{"compound": "In vacancy close to the interface between Al2O3 and the cation-terminated (001) surface of In0.5Ga0.5As", "system": "3.3 Å into the In0.5Ga0.5As from interface 2, the lower cation-terminated (001) face of In0.5Ga0.5As against Al2O3, at a site bonded to 4 As", "method": "HISS", "remark": "one site in one model; shallow levels aren't counted; the defect moves or rebonds away from this site; includes a wider rearrangement of the stack", "charge state with minimum formation energy at the In0.5Ga0.5As VBM [e]": 3, "charge state with the lowest formation energy for EF at the CBM of In0.5Ga0.5As [e]": -1}